{"compound": "Zr4Ga3Ge", "space_group": "Pmm2", "method": "r2SCAN", "E_f [eV per atom]": -0.8}
{"compound": "Ca2PF", "space_group": "Pmmn", "method": "r2SCAN", "E_f [eV per atom]": -2.4}
{"compound": "PtV₇", "space_group": "Im3̄m", "method": "r2SCAN", "E_f [eV per atom]": -0.2}
{"compound": "AlZnSbTe", "space_group": "R3m", "method": "r²SCANh", "E_f [eV per atom]": -0.5}
{"compound": "NbNi₈Pb₇I₈O₄₈", "space_group": "P1", "method": "HSE06", "E_f [eV per atom]": -0.8}
{"compound": "ZnAuK₂", "space_group": "R3m", "method": "rev-vdW-DF2", "E_f [eV per atom]": -0.2}
{"compound": "Al₅U", "space_group": "Cmmm", "method": "r2SCAN", "E_f [eV per atom]": -0.1}
{"compound": "Mn₆YGe₆", "space_group": "P6/mmm", "method": "r2SCAN", "E_f [eV per atom]": -0.3}
{"compound": "VLaSb₃", "space_group": "Pbcm", "method": "r²SCAN+rVV10", "E_f [eV per atom]": -0.7}
{"compound": "double perovskite CaSr₂TeO₆", "method": "r²SCAN+rVV10", "E_f [eV per atom]": -2.7}
{"compound": "1T-NbS2", "space_group": "P-3m1", "method": "r2SCAN", "E_f [eV per atom]": -1.2, "measured": "NbS2 (phase not stated): formation enthalpy = -356 kJ/mol (298.15 K)"}
{"compound": "ZnFe₂", "space_group": "P3̄m1", "method": "r2SCAN", "E_f [eV per atom]": 0.0}
{"compound": "Sc₂₂Ge₂₀C", "space_group": "I4mm", "system": "spin-unpolarized", "method": "r2SCAN", "E_f [eV per atom]": -0.9}
{"compound": "GaFeMgO₄", "space_group": "Imma", "method": "HSE06", "E_f [eV per atom]": -2.1}
{"compound": "Ti6N5", "space_group": "C2/m", "method": "r2SCAN", "E_f [eV per atom]": -1.8}
{"compound": "Tb2Ni2Zn", "space_group": "Immm", "method": "PBEsol", "E_f [eV per atom]": -0.5}
{"compound": "SbSe₂", "space_group": "C2/m", "method": "HSE06+D3", "E_f [eV per atom]": -0.2}
{"compound": "zinc-blende InAs", "space_group": "F-43m", "method": "r²SCAN+rVV10", "E_f [eV per atom]": -0.4, "measured": "formation enthalpy = -58.6 kJ/mol (298 K)"}
{"compound": "Hf₅Ge₄", "space_group": "Pnma", "method": "OFR2", "E_f [eV per atom]": -0.7}
{"compound": "Sc5Ni4Si6", "space_group": "Immm", "method": "r2SCAN", "E_f [eV per atom]": -0.9}
{"compound": "CdGaPS", "space_group": "R3m", "method": "r2SCAN", "E_f [eV per atom]": -0.4}
{"compound": "LiAg7Mg16Al8Te32", "space_group": "I-42m", "method": "HSEsol", "E_f [eV per atom]": -0.8}
{"compound": "Hf4C3", "space_group": "R-3m", "method": "PBEsol", "E_f [eV per atom]": -0.9}
{"compound": "PdSr₈Ba₂₃O₃₂", "space_group": "Pmmm", "system": "spin-unpolarized", "method": "r²SCAN0", "E_f [eV per atom]": -2.7}